First-principles data

Bi3Sb3Se4S2Te3 (#1) by r²SCAN → effective mass of electrons 0.15 m0
stannite copper cadmium tin selenide, P_Cu, P doping level: 12.5% by r²SCAN → lattice parameter a 5.836 Å, cell length c 11.77 Å, mean distance between the dopant and its 4 nearest neighbours 2.626 Å, volume change per atom 1.955 %
3R-copper aluminum oxide, As_Al, substitution level 1/7 by r²SCAN → lattice parameter a 2.904 Å, cell length c 17.00 Å, mean distance between the dopant and its 6 nearest neighbours 2.109 Å, volume change per atom 4.592 %
Sc3In2Te6 (C2/m), (110) surface, 11.9 Å film by HSE → electron affinity (EA) 4.58 eV